Calculations on diffusion of the pair of substitutional Al and a vacancy on Ta sites along the (11-21) twin boundary in WC-type TaN with RPBE (remark: not checked against measurements; not relaxed in its magnetic state) yield a defect formation energy at the boundary minus that of the same defect in bulk TaN of -1.96 eV.